Computed values

orthorhombic Mn₂ZnGaGe₂ (Cmcm); r²SCAN (remark: doubtful); energy of mixing from MnGaGe and MnZnGe in the I4/mmm structure 5.064 meV/atom